Calculated properties

| crystal | system | theory | remark | Et − Ev (+1/0), In0.5Ga0.5As [eV] |
|---|---|---|---|---|
| Al2O3/In0.5Ga0.5As(110) interface with a nearby arsenic vacancy | 7.1 Å into the In0.5Ga0.5As from interface 1, the upper (110) face of In0.5Ga0.5As against Al2O3, site bonded to 2 Ga + 2 In | HISS | one site in one model; one charge is only metastable; the same calculation in HSE06 missed its lab check | 0.96 |